First-principles data

MgMoN2 (magnesium molybdenum nitride) (space group R-3m) / r²SCAN / formation energy -0.80 eV/atom
intermetallic Pu4LuCo3 (space group I4/mcm) / AM05 (remark: doubtful: it includes the strain energy of another functional's geometry) / formation energy -0.10 eV/atom
LiCa2RuO6 (lithium calcium ruthenium oxide) (space group I4/m) / r²SCAN / formation energy -2.04 eV/atom
K3BSb2 (space group C2/c) / r²SCAN / formation energy -0.31 eV/atom
Na2TaVS4 (space group P-6) / PBEsol / formation energy -1.19 eV/atom
CaSc2CSn (space group P4/mmm) / r²SCAN / formation energy -0.72 eV/atom
SrPbMgH6 (strontium lead magnesium hydride) (space group P3m1) / HSE06 / formation energy -0.09 eV/atom
RhB2 (space group Pmmn) / vdW-DF-cx (remark: doubtful: it includes the strain energy of another functional's geometry) / formation energy -0.11 eV/atom
ordered In0.5Al0.5P0.5Sb0.5 (space group P3m1) / SevenNet-0 (machine-learned potential) / formation energy -0.23 eV/atom
MgVN2 (space group P63/mmc) / MS2 / formation energy -1.06 eV/atom
intermetallic MoCo2Ti (space group I4/mmm) / RPA@r²SCAN (remark: doubtful: it includes the strain energy of another functional's geometry) / formation energy 0.01 eV/atom
VGe2 (vanadium germanide) (space group P6_222) / HSE06 / formation energy -0.18 eV/atom
LiScHfCoCu2Al3 (space group Pm) / HSE06 / formation energy -0.28 eV/atom
Hg3SSe2 (space group P3m1) / LDA (remark: doubtful: it includes the strain energy of another functional's geometry) / formation energy -0.25 eV/atom
RbZnInCl6 (rubidium zinc indium chloride) (space group P312) / LDA (remark: doubtful: it includes the strain energy of another functional's geometry) / formation energy -1.50 eV/atom
intermetallic ScRu2 (space group Fd-3m) / HSE06 / formation energy -0.39 eV/atom
NbSn2S6 (niobium tin sulfide) (space group C2/m) / r²SCAN+D3(BJ) / formation energy -0.74 eV/atom
LaAu3As2 (lanthanum gold arsenide) (space group C2/m) / optPBE-vdW (remark: doubtful: it includes the strain energy of another functional's geometry) / formation energy -0.45 eV/atom
PbZn3Se3Te (space group Imm2) / PET-OMAD-S (machine-learned potential) / formation energy -0.44 eV/atom
C16H4F6P2Te2 (space group P-1) / LDA (remark: doubtful: it includes the strain energy of another functional's geometry) / formation energy -0.21 eV/atom
Cs2KInF4 (cesium potassium indium fluoride) (space group Cm) / SCAN (remark: doubtful: it includes the strain energy of another functional's geometry) / formation energy -2.61 eV/atom
Mg5BeSSe5 (space group R3) / PBEsol / formation energy -1.17 eV/atom
intermetallic TaNi7 (space group P-6m2) / mBEEF (remark: doubtful: it includes the strain energy of another functional's geometry) / formation energy -0.09 eV/atom
V4InC2As (space group P-6m2) / PET-OMat-S (machine-learned potential) / formation energy -0.48 eV/atom
Cd3GeTe4 (space group Pm-3m) / rSCAN / formation energy -0.28 eV/atom
VTe2 (vanadium telluride) (space group P-6m2), ferromagnetic / rev-vdW-DF2 / formation energy -0.28 eV/atom
Ge8S5SeTe2 (space group P2/m) / PBEsol / formation energy -0.18 eV/atom
FeAu5Ag2 (space group I4/mmm) / LDA / formation energy 0.06 eV/atom
InAl2As2Sb (space group Cm) / r²SCAN+SOC / formation energy -0.43 eV/atom
Ba2MgAg3Sn4 (space group P-4m2) / optB88-vdW (remark: doubtful: it includes the strain energy of another functional's geometry) / formation energy -0.46 eV/atom
C6H6Se6 (space group P2_1/c) / rVV10 / formation energy 0.19 eV/atom
ScAu4As2 (space group P42/mnm) / LAK (remark: doubtful: it includes the strain energy of another functional's geometry) / formation energy -0.03 eV/atom